Calculated properties

PET-MAD-S 1.6 (machine-learned potential) run on Sn6GaAlZr10 (P-31m, #162) finished: mean atomic volume = 21 Å3/atom
DFT-PBEsol run on Zr2HfO6 (I4/mmm, #139), at p = 12 GPa finished: effective mass of electrons = 0.75 m_e
DFT-PBEsol run on ordered Si0.5Ge2.5N4 (Pm, #6), -0.75% (001) biaxial strain (remark: doubtful) finished: hole effective mass (harmonic mean over directions) = 4.219 m_e
DFT-PBE run on FeMnCaP2 (I-4m2, #119) finished: density of states within about 0.2 eV of the Fermi energy = 0.706 states/eV per atom, spin polarization P close to the Fermi level = -47.27 %, largest on-site spin moment = 0.911 μ_B